Relaxed structures from a DFT study of the reaction MoOCl4* → MoOCl3* + Cl* on Si-terminated Mo3Si(110) precovered with 14.8 O per nm²

They can include metastable forms and reference structures, such as a clean host or a free molecule. Learned potentials proposed many of the starting structures, and made any amorphous part.

A slab (Mo48O20Si24), relaxed in rev-vdW-DF2 with the first 32 atoms held:
92
Lattice="11.9807 0 0 -3.9936 11.2955 0 0 0 25" pbc="T T F"
Si 5.99 0 6
Si 9.984 1.412 6
Si 1.997 2.824 6
Si 5.99 4.236 6
Si -1.997 5.648 6
Si 1.997 7.06 6
Si 5.99 8.472 6
Si -1.997 9.884 6
Mo 0.499 0.706 6.865
Mo 3.494 0.706 6.865
Mo -0.499 3.53 6.865
Mo 8.486 3.53 6.865
Mo 4.493 6.354 6.865
Mo 7.488 6.354 6.865
Mo 0.499 9.178 6.865
Mo 3.494 9.178 6.865
Mo 7.987 0.706 7.729
Mo 5.99 2.118 7.729
Mo 3.994 3.53 7.729
Mo 1.997 4.942 7.729
Mo 0 6.354 7.729
Mo -1.997 7.766 7.729
Mo 7.987 9.178 7.729
Mo 5.99 10.589 7.729
Mo 1.498 2.118 8.594
Mo 10.483 2.118 8.594
Mo 6.489 4.942 8.594
Mo 9.485 4.942 8.594
Mo 2.496 7.766 8.594
Mo 5.491 7.766 8.594
Mo -1.498 10.589 8.594
Mo 1.498 10.589 8.594
Si 4.045 1.433 9.435
Si -0.016 4.244 9.392
Si 4.025 9.832 9.422
Si -3.969 11.267 9.424
Si 7.973 2.851 9.474
Si 3.948 5.668 9.474
Si 7.993 7.072 9.461
Si -0.035 8.492 9.455
Mo 6.511 0.726 10.303
Mo 9.439 0.656 10.259
Mo -1.469 6.391 10.321
Mo 5.492 3.519 10.408
Mo 1.413 6.295 10.381
Mo -2.514 9.122 10.42
Mo 6.507 9.232 10.383
Mo 2.564 3.594 10.47
Mo 2.13 0.676 10.974
Mo 5.952 6.387 11.02
Mo 1.991 9.178 11.027
Mo -0.039 2.091 11.107
Mo 7.993 4.94 11.138
Mo 9.801 3.281 11.339
Mo 4.012 7.77 11.324
Mo 0.035 10.639 11.361
Mo 4.366 10.588 11.936
Mo -0.337 7.858 12.046
Mo 7.678 10.898 12.016
Mo 4.655 2.036 12.142
Mo 7.465 2.016 12.121
O 1.753 2.446 12.056
Mo 3.56 5.155 12.194
Mo 8.275 7.627 12.169
O -0.441 3.683 12.274
Mo 0.518 5.381 12.454
O 6.904 5.683 12.789
Si -2.146 9.892 12.803
O 9.122 4.527 12.941
Si -1.869 5.822 12.867
O -0.323 1.343 13.004
O 9.304 2.106 13.023
Si 5.863 4.382 13.044
O 3.217 6.955 13.127
O 4.645 8.793 13.062
Si 6.245 9.075 13.139
O 4.811 0.266 13.168
O -0.611 9.563 13.238
Si 2.14 10.58 13.303
Si 1.99 8.024 13.362
O 7.408 0.315 13.526
Si 2.594 2.958 13.503
O 6.066 10.75 13.465
O 6.244 2.871 13.585
O 1.986 4.496 13.641
O -2.286 7.197 13.641
O 0.708 7.05 13.736
O -3.246 10.426 13.821
O 4.633 4.958 13.918
O 7.25 8.109 13.895
Si 10.349 1.345 14.151
O 2.113 9.325 14.397
